Calculated properties

r2SCAN gives Gd-155 Moessbauer spectrometry of lithium gadolinium silicide (Li<sub>4</sub>Gd<sub>3</sub>Si<sub>4</sub>) in Immm, #71 an average isomer shift relative to the SmPd<sub>3</sub> source of 0.48 mm/s.